Crystal; Space group; Case; Method; Result
NbWSe4; C2/m; +2% biaxial strain in the (100) plane; PBE+D3(BJ); "largest Se–ligand distance in the first coordination shell 2.614 Å; lattice strain perpendicular to the (100) planes -0.655 %"
SnGe3SSe3; Pmm2; -; DFT (PBEsol); largest Se–ligand distance in the first coordination shell 3.076 Å
In4AlGaSe3S3; Cm; -1% biaxial strain in the (001) plane; PBE+D3(BJ); "largest Se–ligand distance in the first coordination shell 2.696 Å; lattice strain perpendicular to the (001) planes 2.212 %"
HfPtSe4; P2/m; +2.4% biaxial strain in the (100) plane; PBE+D3(BJ); "largest Se–ligand distance in the first coordination shell 2.688 Å; lattice strain perpendicular to the (100) planes -2.542 %"
GeSb2SeTe3; Imm2; at 1 GPa; r2SCAN meta-GGA; "largest Se–ligand distance in the first coordination shell 2.433 Å; change in cell volume -3.155 %"
CdZn5S3Se3; Cm; -1.5% biaxial strain in the (100) plane; DFT-LDA; "largest Se–ligand distance in the first coordination shell 2.544 Å; lattice strain perpendicular to the (100) planes 1.036 %"
SbGaSe2Te; Cm; -0.5% biaxial strain in the (100) plane; PBE+D3(BJ); "largest Se–ligand distance in the first coordination shell 2.930 Å; lattice strain perpendicular to the (100) planes 0.578 %"
MoReS3Se; Pmm2; -0.8% biaxial strain in the (010) plane; rev-vdW-DF2; "largest Se–ligand distance in the first coordination shell 2.551 Å; lattice strain perpendicular to the (010) planes 0.551 %"
HfTaSe4; P2/m; -1.2% biaxial strain in the (100) plane; PBE+D3(BJ); "largest Se–ligand distance in the first coordination shell 2.645 Å; lattice strain perpendicular to the (100) planes 0.490 %"
orthorhombic germanium selenide; -; -0.8% biaxial strain in the (100) plane; rev-vdW-DF2; "largest Se–ligand distance in the first coordination shell 2.603 Å; lattice strain perpendicular to the (100) planes 0.251 %"
Mo4SSe7; Pm; -0.75% biaxial strain in the (001) plane; rev-vdW-DF2; "largest Se–ligand distance in the first coordination shell 2.542 Å; lattice strain perpendicular to the (001) planes 0.330 %"
Pb4S3Se; Cmmm; -1.5% biaxial strain in the (001) plane; DFT (PBE); "largest Se–ligand distance in the first coordination shell 3.062 Å; lattice strain perpendicular to the (001) planes 1.143 %"
W4SeTe7; Pm; -1.5% biaxial strain in the (001) plane; PBE+D3(BJ); "largest Se–ligand distance in the first coordination shell 2.669 Å; lattice strain perpendicular to the (001) planes 2.100 %"
Pb4Zn2SeTe5; Pm; +1% uniaxial strain along [100]; DFT (PBE); "largest Se–ligand distance in the first coordination shell 3.183 Å; average lateral strain -0.262 %"
titanium monoselenide; Pnma; +0.8% uniaxial strain along [100]; DFT (PBEsol); "largest Se–ligand distance in the first coordination shell 2.709 Å; average lateral strain -0.328 %"
manganese selenide; Cmc2_1; -; DFT (PBEsol); largest Se–ligand distance in the first coordination shell 2.472 Å
SeS2; C2; -2% biaxial strain in the (010) plane; PBE+D3(BJ); "largest Se–ligand distance in the first coordination shell 2.411 Å; lattice strain perpendicular to the (010) planes 2.519 %"
TaWSe4; Pmmn; +1% uniaxial strain along [001]; PBE+D3(BJ); "largest Se–ligand distance in the first coordination shell 2.598 Å; average lateral strain -0.159 %"
W3MoSe8; Imm2; -0.5% biaxial strain in the (001) plane; PBE+D3(BJ); "largest Se–ligand distance in the first coordination shell 2.537 Å; lattice strain perpendicular to the (001) planes 0.131 %"
SnGeSSe; Pm; -1% biaxial strain in the (001) plane; rev-vdW-DF2; "largest Se–ligand distance in the first coordination shell 2.815 Å; lattice strain perpendicular to the (001) planes 0.523 %"
MoSeO4; P2/m; at 2.5 GPa; DFT (PBEsol); "largest Se–ligand distance in the first coordination shell 2.080 Å; change in cell volume -1.232 %"
alpha-Bi2SeO5; Aem2; -0.8% biaxial strain in the (001) plane; PBE+D3(BJ); "largest Se–ligand distance in the first coordination shell 1.747 Å; lattice strain perpendicular to the (001) planes 0.453 %"
PtPdSe4; P21/c; at 1 GPa; rev-vdW-DF2; "largest Se–ligand distance in the first coordination shell 2.502 Å; change in cell volume -6.214 %"
HfPtSe2Te2; P2/m; at 1 GPa; r2SCAN+D3(BJ); "largest Se–ligand distance in the first coordination shell 2.668 Å; change in cell volume -3.508 %"
TaNbSe5; Amm2; at 1 GPa; DFT (PBEsol); "largest Se–ligand distance in the first coordination shell 2.634 Å; change in cell volume -1.582 %"
beta-tin selenide; Cmcm; -3% uniaxial strain along [100]; rev-vdW-DF2; "largest Se–ligand distance in the first coordination shell 3.008 Å; average lateral strain 0.948 %"
Rb2Pd3Se4; Fddd; +0.75% biaxial strain in the (001) plane; DFT (PBEsol); "largest Se–ligand distance in the first coordination shell 2.462 Å; lattice strain perpendicular to the (001) planes -0.846 %"
HgZn7Se4S4; Pm; -1% biaxial strain in the (001) plane; DFT (PBE); "largest Se–ligand distance in the first coordination shell 2.642 Å; lattice strain perpendicular to the (001) planes 0.607 %"
BaNiOSe; Cmcm; +0.5% uniaxial strain along [100]; DFT (PBE); "largest Se–ligand distance in the first coordination shell 2.356 Å; average lateral strain -0.166 %"
Tl2BiSbSe4; C2/m; -2% biaxial strain in the (010) plane; DFT (PBEsol); "largest Se–ligand distance in the first coordination shell 3.168 Å; lattice strain perpendicular to the (010) planes 1.451 %"
kieserite-type MgH2SeO5; -; -1.5% uniaxial strain along [010]; DFT (PBE); "largest Se–ligand distance in the first coordination shell 1.683 Å; average lateral strain 0.457 %"
zinc indium selenide; Aem2; -; DFT (PBEsol); largest Se–ligand distance in the first coordination shell 2.652 Å